harmonic transition-state theory on rev-vdW-DF2 predicts that Si2H6_ads → SiH3SiH2_ads + H_ads on silicon-terminated Mo5Si3(110) (remark: this method missed its lab check on barriers; it probably has a faster way to split; no saddle, as the path falls straight to the products; a reactant or product has no intact minimum) has a log10 of the backward rate constant in s⁻¹ (300 °C, per site at unit coverages) of 5.6.

HSE06 on r²SCAN geometries predicts that an O atom (bonded to 3 In; 2.91 Å from the defect) at an O vacancy (charge +2; the missing O was bonded to 4 In; nearest metals In at 2.2 Å, In at 2.4 Å, In at 2.4 Å, In at 2.7 Å and In at 4.0 Å) in In2O3 with an amorphous structure (remark: such values missed their lab check; a learned potential made the glass) has a quadrupole coupling C_Q of ¹⁷O of 6.64 MHz.

r²SCAN+rVV10 predicts that antipolar orthorhombic (Pbca) ZrO2 with Cd on 6.25% of the cation sites and compensating vacancies on 3.12% of the O sites (stress-free, one quasi-random Zr30Cd2O62 cell) (remark: not checked against measurements) has a shortest edge of the pseudocubic cell of 5.027 Å, a middle edge of the pseudocubic cell of 5.119 Å and a longest edge of the pseudocubic cell of 5.269 Å.

r²SCAN+rVV10 predicts that an O atom (in C2HF3O2; bonded to C, and to Si of the surface) of reacted CF3COOH (inserted into a surface Si-Si bond) on Cl/Si(100)-(2×1) (1 ML, one Cl per dimer atom) (coverage 0.85 × 10¹⁴ cm⁻²) (remark: other products may be lower) has a bond length O-C of 1.42 Å, a bond length O-Si (to the surface) of 1.66 Å and a height above the adsorbate-free surface's top heavy atom of -1.1 Å.

r²SCAN+rVV10 predicts that a short-circuited Al(111)/wurtzite Al0.67Sc0.33N(0001)/Al(111) capacitor (8 cation planes thick, ordered alloy with zigzag chains of the rarer cation, fcc Al strained to fit the film, abrupt single-domain model, with 1/3 O added for each outermost cation at its top interface, polarized toward the top interface, at the interface that the polarization points away from) (remark: not checked against measurements; an electrode reconstructed) has a distance from the film's outermost cations to the electrode's first plane of 2.58 Å, a buckling of the electrode's first plane of 0.86 Å, a Bader charge of the nearer half of the electrode of 5.64 e/nm², a mean Bader charge of the film's outermost N of -2.28 e and a greatest height of the film's N beyond its outermost cations of 0.56 Å.

r²SCAN+rVV10 gives one CO molecule on free-standing pristine hexagonal bilayer SiO2 (at the transition state for passing through) a harmonic wavenumber of the guest with the sheet held still (highest mode) of 2201 cm-1, a harmonic wavenumber of the guest with the sheet held still (2nd highest mode) of 253 cm-1, a harmonic wavenumber of the guest with the sheet held still (3rd highest mode) of 250 cm-1, a harmonic wavenumber of the guest with the sheet held still (4th highest mode) of 188 cm-1, a harmonic wavenumber of the guest with the sheet held still (5th highest mode) of 185 cm-1 and an imaginary wavenumber along the path with the sheet held still of 109 cm-1.

r2SCAN predicts that tetragonal (P42/nmc) HfO2 with Al on 6.25% of the cation sites and compensating vacancies on 1.56% of the O sites (clamped to the polar phase's (001) plane at +2% biaxial strain, in its own lowest orientation, one quasi-random Hf30Al2O63 cell) (remark: not checked against measurements; the tetragonal cell is distorted, and is tetragonal only on average) has a mean optical permittivity of 4.55.

r²SCAN + defect scattering theory gives substitutional Co on the Al site (CoAl) in copper dialuminide (CuAl2) in I4/mcm (remark: not checked against measurements; it's magnetic in only some functionals) a residual resistivity in the dilute limit (averaged over directions) of 7.59 μΩ cm per at.%, a residual resistivity in the dilute limit (along a) of 7.94 μΩ cm per at.% and a residual resistivity in the dilute limit (along c) of 6.87 μΩ cm per at.%.

LDA gives a rutile cell of 8 TiO2 formula units with substitution of 1 La for Ti and 1 Cl for O (Imm2 symmetry, lowest in energy of the configurations tested, relaxed at zero stress, axes as in ideal rutile (a ≤ b)) (remark: not checked against measurements; undoped rutile TiO2 comes out much too soft; includes local shifts around the defects) a mean polar displacement of Ti along a of 0.101 Å, a mean polar displacement of Ti along b of 0.101 Å and a mean polar displacement of Ti along c of 0.000 Å.

r2SCAN predicts that interstitial F in amorphous In-Ga-Zn-O with an In:Ga:Zn atomic ratio of 1:1:2 (net charge -1, threefold-coordinated fluoride, F–Ga distance 1.95 Å, F–In distances 2.38 and 2.39 Å) (remark: a learned potential made the glass) has a highest harmonic wavenumber of the defect's atoms, with the host held of 382 cm-1 and a Bader charge of that F of -0.81 e.

r²SCAN+rVV10 gives Sn on Bi's site in free-standing monolayer BiOCl (remark: such values missed their lab check) a transition level above valence band (+1/-1) of 1.75 eV, a transition level below conduction band (+1/-1) of 1.45 eV and a transition level relative to the vacuum level (+1/-1) of -5.96 eV.

r²SCAN+rVV10 gives wz-AlN:Ca,Zr with 16.7% Ca and 16.7% Zr as percentages of all cation sites (film orientation (0001), -2% biaxial strain, single quasi-random Al32Ca8Zr8N48 supercell, mono-domain) a clamped-ion piezoelectric constant e33 of -0.64 C/m², an internal-strain part of the piezoelectric constant e33 of 2.00 C/m² and a clamped-ion elastic constant C33 of 391 GPa.